| compound | case | method | remark | F 1s core-level shift relative to F bonded to C in gas-phase C₄F₆ (heavy-atom neighbor at 1.35 Å) [eV] | initial-state part of the F 1s shift (relative to F bonded to C in gaseous C4F6, 1.35 Å from its heavy neighbour) [eV] | final-state (screening) part of the F 1s shift (relative to F bonded to C in gaseous C4F6, 1.35 Å from its heavy neighbour) [eV] |
|---|---|---|---|---|---|---|
| hydroxylated monoclinic HfO₂(1̄11) surface (2.3 terminal OH/nm², 2.3 bridging OH/nm²) | F atom (bonded to C; F-C 1.36 Å; one of 4 alike) of intact adsorbed hexafluorobutadiene, θ = 0.76 nm⁻² | r²SCAN ΔSCF on r²SCAN+rVV10 geometries | not checked against measurements; a bond of the surface opens | -2.05 | -0.82 | -1.23 |